First-principles data

| formula | method | total energy change from the initial state [eV] |
|---|---|---|
| Si: silicon with 5 H added, structure 699ff2 | PBEsol | -0.31 |